r²SCAN run on TiV2B4 [Immm] finished: bulk modulus B = 277 GPa
r²SCAN run on NbC [P63/mmc] finished: theoretical density = 7.62 g/cm³, formation energy ΔEcp relative to the most competing phases = 70 meV/atom, cohesive energy per atom = 7.59 eV atom⁻¹, DOS at the Fermi level = 0.35 per eV per atom; vs observed: NbC (B1, Fm-3m): cohesive energy = 1570 kJ/mol; NbC (rock-salt, Fm-3m): density = 7.6 g/cm³
PBEsol run on Sc2NiIn(331) surface [Fm-3m], no spin finished: specific surface energy = 1.17 J/m²
r2SCAN+rVV10 run on ordered SnTe0.5Se0.5 [P21/c] finished: shear modulus G = 17 GPa, Young's modulus = 42 GPa